Simulation summary

compound	case	theory	remark	d_min(Al–O) [angstrom]	longest Al–O bond length [angstrom]
bare a-Al2O3 surface	surface Al atom (bonded to 5 O; 2.5 Å below the adsorbate-free surface's top heavy atom) beside reacted InMe3 (split into C2H6In (on O) and CH3 (on Al)), at a coverage of 0.90/nm²	r2SCAN+rVV10	one small patch, and a learned potential made the glass; other products may be lower	1.77	2.16